{"compound": "AuGeP", "space_group": "R3m", "method": "PET-OMAD-S (machine-learned potential)", "shear modulus (Hill average) [GPa]": 28.38, "Young's modulus (Hill average) [GPa]": 75.30, "elastic constant C11 [GPa]": 91.90, "elastic constant C12 [GPa]": 27.71, "elastic constant C13 [GPa]": 50.02, "elastic constant C33 [GPa]": 328.2}